First-principles data

| compound | space group | system | theory | remark | result |
|---|---|---|---|---|---|
| polar orthorhombic hafnia | Pca2₁, No. 29 | Y atom occupying a Hf lattice site (Y_Hf), spin-polarized, total moment 1 μB at charge state 0 and 0 μB at charge state -1 | HSE06 + one-dimensional multiphonon theory | the same atoms are lower as another defect; from an extrapolated curve; near or past the s-wave limit, so it only shows fast capture; such values missed their lab check badly, and real capture can be far faster | direct multiphonon hole capture cross-section at 300 K, charge state -1 1.1e-13 cm²; direct multiphonon hole capture cross-section at 150 K, charge state -1 1.5e-13 cm²; direct multiphonon hole capture cross-section at 450 K, charge state -1 8.7e-14 cm²; direct multiphonon hole capture coefficient at 300 K for the defect in charge state -1 6.7e-07 cm³/s; local Arrhenius activation energy of the cross-section for capturing a hole at charge -1, near 300 K -0.01 eV |
| 4H-silicon carbide | - | vacancy–Mg defect pair (V_C–Mg_Si), at the h site of C and the k site of Si, spin moment 0 μB in charge state 0 and 1 μB in charge state -1 | r2SCAN + one-dimensional multiphonon theory with HSE06 coupling | from an extrapolated curve; such values missed their lab check badly, and real capture can be far faster | direct multiphonon-emission cross section for conduction-band electron capture at 300 K, q = 0 3.9e-15 cm² |
| Si (silicon) | - | interstitial B (Bᵢ), spin-polarized, total moment 0 μB at charge state +1 and 1 μB at charge state 0 | HSE06 + one-dimensional multiphonon theory | one charge is never the lowest (negative U); the carrier changes its orbital on the way; such values missed their lab check badly, and real capture can be far faster | direct multiphonon hole capture cross-section at 300 K, charge state 0 9.9e-17 cm²; direct multiphonon hole capture cross-section at 150 K, charge state 0 2.5e-17 cm²; direct multiphonon hole capture cross-section at 450 K, charge state 0 2.2e-16 cm²; direct multiphonon hole capture coefficient at 300 K for the defect in charge state 0 1.5e-09 cm³/s; local Arrhenius activation energy of the cross-section for capturing a hole at charge 0, near 300 K 0.05 eV |
| low quartz (silicon dioxide) | - | H–Mg defect pair (Hᵢ–Mg_Si), net spin moment: 0 μB for charge +1, 1 μB for charge 0, metastable defect configuration for charge +1 | r2SCAN + one-dimensional multiphonon theory with HSE06 coupling | it has rearranged away from the named sites; one vibration describes it poorly; from an extrapolated curve; other routes probably dominate; such values missed their lab check badly, and real capture can be far faster | direct multiphonon-emission cross section for conduction-band electron capture at 300 K, q = +1 3.7e-16 cm² |